Calculated properties

indium(III) formate (space group P6_3), tin-on-indium substitution (SnIn), in equilibrium with the phases into which the crystal would decompose / r²SCAN+rVV10 with HSE06 band edges / formation energy at the VBM for charge state +1: -2.04 eV / formation energy at the VBM for charge state 0: 1.93 eV / formation energy at the VBM for charge state -1: 5.51 eV
AgPS4Zn (space group Pna2_1), lithium-on-zinc substitution (LiZn), in the growth that favours it most / r²SCAN with HSE06 band edges (remark: further charges may be stable) / formation energy at the VBM for charge state -1: 1.36 eV